First-principles data

According to HSE06+D3, a two-dimensional structure of TeAsI in P21/m (2 layers) has a computed band-gap energy of 1.49 eV.

At the HSE06 hybrid DFT level, a Ga-for-Zn substitution (GaZn) (site 3 of 3) in Zn3PBrI2 in Pm (1 in 12) shows a computed largest gap near E_F of 1.526 eV, a computed energy separation between the highest filled and lowest empty states of 0.664 eV, a total spin moment m_s of the cell of 1 μ_B and a max. atomic spin moment m_s of 0.290 μ_B.

At the r2SCAN meta-GGA level, a S-for-Te substitution (STe) (next to 2 Cd and 2 Hg) in ordered Cd0.75Hg0.25Se0.5Te0.5 in Cm (1 in 8) shows a computed largest gap near E_F of 0.461 eV and a computed energy separation between the highest filled and lowest empty states of 0.461 eV.

According to r2SCAN meta-GGA, an In-for-Sb substitution (InSb) in Sc6Sb2P in P-62m (8.33% In) has a density of states N(E) averaged over approximately E_F ± 0.4 eV of 1.067 states/eV per atom.

At the SOGGA level, ordered Sr2Mg0.5Zn0.5Sb2 in Cm shows an enthalpy of formation of -0.83 eV per atom.

At the SevenNet-l3i5 (machine-learned potential) level, CsLiCdO2 in C2/m shows an enthalpy of formation of -1.31 eV per atom.

At the DFT (PBEsol) level, a (100) slab of Fe2Ni in Pnma (10.0 Å film) shows a density of states N(E) averaged over approximately E_F ± 0.2 eV of 1.008 states/eV per atom, a spin polarisation of the electronic states near the Fermi level of -43.81 % and a max. atomic spin moment m_s of 2.920 μ_B.

According to r2SCAN meta-GGA, the (11-20) surface of Co4PdNi in P-6m2 (6.3 Å film) has a net magnetization of 1.46 μ_B/atom.